Simulation summary

## Hf1 Se8 Sn2 Zr1, ultrathin sheet, strained +3% along both in-plane axes
GGA-PBEsol results
work function: 6.00 eV

## Mo1 Re1 S4, ultrathin sheet, strained +1.6% along both in-plane axes
GGA-PBE results
work function: 4.42 eV

## S1 Se1 W1, ultrathin sheet
GGA-PBEsol results
remark: doubtful
work function: 4.83 eV

## ZrMoSe4, sheet, +2% uniaxial strain in its plane, at right angles to a shortest lattice vector
GGA-PBEsol results
work function: 5.68 eV

## S2 Sn1 Ta1 Te2, ultrathin sheet
GGA-PBE results
work function: 5.15 eV

## Hf1 Sr1 Te6, ultrathin sheet, strained +1% along both in-plane axes
BLYP results
remark: doubtful
work function: 5.33 eV

## molybdenum diselenide, ultrathin sheet
r²SCAN results
work function: 4.68 eV

## Br1 Sb1 Ta1, ultrathin sheet
r²SCAN results
remark: doubtful
work function: 3.29 eV

## Si1 Te1 Ti1, ultrathin sheet, keeping the ZrSiTe lattice
r²SCAN results
work function: 5.00 eV

## Hg1 Se1 Sn1 Te1, ultrathin sheet, uniaxial ΔL/L0 = -0.75% along the in-plane direction orthogonal to a shortest lattice vector
DFT-LDA results
remark: doubtful
work function: 4.94 eV

## NbOSe, sheet
GGA-PBEsol results
remark: doubtful
work function: 5.34 eV

## Zr2Ti2Te3Se5, sheet
PW91 results
work function: 5.15 eV

## VHfS2Se2, sheet
DFT-LDA results
work function: 5.78 eV

## S1 Se2 Te1 Zr2, ultrathin sheet
GGA-PBEsol results
remark: doubtful
work function: 5.12 eV

## HfSnSe10, sheet
GGA-PBEsol results
remark: doubtful
work function: 5.26 eV

## Au1 In1 S2, ultrathin sheet
GGA-PBE results
remark: doubtful
work function: 4.36 eV

## Hf1 Se6 Ta1 Zr1, ultrathin sheet, strained -0.75% along both in-plane axes
GGA-PBE results
work function: 4.96 eV

## Cl2 N2 Sb1 V1, ultrathin sheet, strained +0.8% along both in-plane axes
DFT-LDA results
work function: 5.91 eV

## Hf1 Nb1 Se4, ultrathin sheet
GGA-PBEsol results
work function: 5.01 eV

## PbTiTe3, sheet
DFT-LDA results
remark: doubtful
work function: 4.92 eV

## As1 Nb1 Se4, ultrathin sheet, keeping the AsNbS4 lattice
HSE results
remark: doubtful: this k-mesh is coarse for a metal
work function: 5.11 eV

## Cd2 Cl1 P1, ultrathin sheet, uniaxial ΔL/L0 = +1.6% along the in-plane direction orthogonal to a shortest lattice vector
GGA-PBE results
remark: doubtful
work function: 4.58 eV

## Nb1 S4 Sn1, ultrathin sheet
DFT-LDA results
work function: 5.84 eV

## Se2 Sn1 Te2 Zr1, ultrathin sheet
GGA-PBEsol results
remark: doubtful
work function: 5.23 eV

## Se4 Ta1 W1, ultrathin sheet
GGA-PBE results
work function: 5.35 eV

## Hf1 Sn1 Te4, ultrathin sheet
GGA-PBEsol results
work function: 5.27 eV

## S1 Se1 Ti1, ultrathin sheet
GGA-PBE results
remark: doubtful
work function: 5.45 eV

## Nb1 S2 Se2 W1, ultrathin sheet
GGA-PBEsol results
work function: 5.66 eV

## La1 Nd1 Se6, ultrathin sheet, keeping the NdLaTe6 lattice
GGA-PBEsol results
work function: 6.14 eV

## Re2SSe3, sheet, on the lattice of W2SSe3
WC results
remark: doubtful
work function: 4.54 eV

## Co1 Sb2 Te4, ultrathin sheet, strained +0.75% along both in-plane axes
GGA-PBE results
work function: 4.15 eV

## Mo3 Se4 Te4 Ti1, ultrathin sheet, keeping the Hf3TiSe4Te4 lattice
PBE+SOC results
remark: doubtful
work function: 5.05 eV